Computed values

We ran DFT (PBEsol) on NaSbF6 (space group Fm-3m) (remark: without LO-TO splitting) and found that its ω_max(Γ) is 628 1/cm.

We ran optB88-vdW on HfZrN₂ (space group P4/mmm, tetragonal) and found that its atomic volume is 12.0 Å3/atom.

When BaSrNBr (space group P2/m) is calculated with DFT (PBEsol), the K0 is 46 GPa.

We ran PET-OMAD-S (machine-learned potential) on TaMo₂ (space group I4/mmm, tetragonal) and found that its GH is 83.67 GPa, its VRH Young's modulus is 224.4 GPa, its elastic tensor component C11 is 388.1 GPa, its elastic tensor component C12 is 158.6 GPa, its elastic tensor component C13 is 162.3 GPa and its elastic tensor component C33 is 369.8 GPa.

We ran PET-OMAD-S (machine-learned potential) on AlBN₂ (space group R3m, rhombohedral) (+1% [0001] uniaxial strain) and found that its strain energy per atom is 1.508 meV per atom and its longitudinal stress in uniaxial tension (+) or compression (−) is 5.991 GPa.

When TiP-type ZrAs is calculated with DFT-LDA, the density of states N(E) averaged over approximately EF ± 0.2 eV is 0.305 states/eV per atom.

When tetragonal GeS₂ (space group I-42d, tetragonal) is calculated with PBEsol+D3(BJ), the calculated lowest direct band-gap energy E_dir is 2.604 eV.

We ran rigid-ion Morse (force field) on Mg₃ZnO₄ (space group Pm-3m, cubic) (-2% (001) biaxial strain) and found that its strain energy per atom is 8.499 meV per atom and its mean in-plane stress σ∥ (positive = tensile) is -7.623 GPa.